Compound; Space group; Method; Result
L12 HfPt3; -; r²SCAN; "partial DOS of Hf 5d states at E_F per eV and Hf atom 0.024; partial DOS of Pt 5d states at E_F per eV and Pt atom 0.019"
La-Pt-Au compound LaPt2Au3; P6/mmm, hexagonal; r²SCAN; "partial DOS of La 5d states at E_F per eV and La atom 0.31; partial DOS of La 4f states at E_F per eV and La atom 0.040; partial DOS of Pt 5d states at E_F per eV and Pt atom 0.12; partial DOS of Au 5d states at E_F per eV and Au atom 0.061"
Mg2GaAl3; R-3m; r²SCAN; "partial DOS of Ga 4s states at E_F per eV and Ga atom 0.063; partial DOS of Ga 4p states at E_F per eV and Ga atom 0.28; partial DOS of Al 3p states at E_F per eV and Al atom 0.27"
Mg4ZnSn; R-3m; r²SCAN; "partial DOS of Zn 3d states at E_F per eV and Zn atom 0.002; partial DOS of Sn 5s states at E_F per eV and Sn atom 0.023; partial DOS of Sn 5p states at E_F per eV and Sn atom 0.52"
Mg-Cr-Rh compound Mg5CrRh6; Immm, orthorhombic; r²SCAN; "partial DOS of Cr 3d states at E_F per eV and Cr atom 0.86; partial DOS of Rh 4d states at E_F per eV and Rh atom 0.52"
Ti-Mn-Pt compound TiMnPt14; P4/mmm, tetragonal; r²SCAN; "partial DOS of Ti 3d states at E_F per eV and Ti atom 0.57; partial DOS of Mn 3d states at E_F per eV and Mn atom 0.29; partial DOS of Pt 5d states at E_F per eV and Pt atom 1.11"
Sr-Ni-In compound Sr3Ni4In4; I-43m, cubic; r²SCAN; "partial DOS of Sr 4d states at E_F per eV and Sr atom 0.36; partial DOS of Ni 3d states at E_F per eV and Ni atom 0.62; partial DOS of In 5s states at E_F per eV and In atom 0.060; partial DOS of In 5p states at E_F per eV and In atom 0.50"
nickel iridium telluride (NiIrTe4); P2/m, monoclinic; r2SCAN+rVV10; "partial DOS of Ni 3d states at E_F per eV and Ni atom 0.28; partial DOS of Ir 5d states at E_F per eV and Ir atom 0.23; partial DOS of Te 5s states at E_F per eV and Te atom 0.012; partial DOS of Te 5p states at E_F per eV and Te atom 0.33"
Ba-Co-Sn compound BaCo4Sn6; I-42m, tetragonal; r²SCAN; "partial DOS of Ba 5d states at E_F per eV and Ba atom 0.22; partial DOS of Co 3d states at E_F per eV and Co atom 0.39; partial DOS of Sn 5s states at E_F per eV and Sn atom 0.032; partial DOS of Sn 5p states at E_F per eV and Sn atom 0.19"
Zr-W-Mo compound ZrW14Mo; Cmmm, orthorhombic; r²SCAN; "partial DOS of Zr 4d states at E_F per eV and Zr atom 0.24; partial DOS of W 5d states at E_F per eV and W atom 0.31; partial DOS of Mo 4d states at E_F per eV and Mo atom 0.32"
MnFe2; Cmcm; r²SCAN; "partial DOS of Mn 3d states at E_F per eV and Mn atom 0.17; partial DOS of Fe 3d states at E_F per eV and Fe atom 0.25"
ordered Mg0.25Zn0.75Rh; R-3m, rhombohedral; r²SCAN; "partial DOS of Rh 4d states at E_F per eV and Rh atom 0.73; partial DOS of Zn 3d states at E_F per eV and Zn atom 0.025"